Computed values

Task: estimate the r2SCAN+rVV10 result for the reaction SnCl4(g) + H* → SnCl3* + HCl(g) (exchange with a surface group; the two bonds swap partners) at a surface Ge atom next to Ge on hydrogen-terminated Si(001)-2×1 surface (2.36 nm² cell) (remark: other bonds change too).
Answer: length of the newly formed Sn-Ge bond in the product 2.61 Å

Q: What does r2SCAN+rVV10 give for the reaction SnCl2(g) + H* → SnHCl2* (insertion in a surface bond) at a surface Ge atom on H-terminated Ge(110) (1.36 nm² cell)?
A: The length of the newly formed Sn-Ge bond in the product is 2.64 Å and the length of the newly formed Sn-H bond in the product is 1.71 Å.